Calculated properties

- TlI-type AgCl (Cmcm): HSE theoretical lowest direct bandgap 3.47 eV [experiment: AgCl (phase not stated): smallest direct gap = 5.46 eV (4.2 K, exciton peak plus binding energy, optical absorption)]